DFT results

Ru2CoNi2 (C2/m, monoclinic) / LDA (VWN) (remark: doubtful: it includes the strain energy of another functional's geometry) / alloy formation enthalpy from the R-3m parent compounds Ru2Co3 and Ru2Ni3 9.785 meV per atom